Simulation summary

Mg2Co3O8 (space group P63mc); r2SCAN+U; vibrational free energy (50 K): 83 meV/atom; vibrational free energy (100 K): 82 meV/atom; vibrational free energy (200 K): 78 meV/atom; vibrational free energy (298 K): 68 meV/atom; vibrational free energy (600 K): 3 meV/atom; vibrational free energy (1000 K): -136 meV/atom
Ag3Gd2CsTe5 (space group Cmcm, no. 63); r2SCAN+rVV10; vibrational free energy (50 K): 15 meV/atom; vibrational free energy (100 K): 6 meV/atom; vibrational free energy (200 K): -27 meV/atom; vibrational free energy (298 K): -72 meV/atom; vibrational free energy (600 K): -255 meV/atom; vibrational free energy (1000 K): -558 meV/atom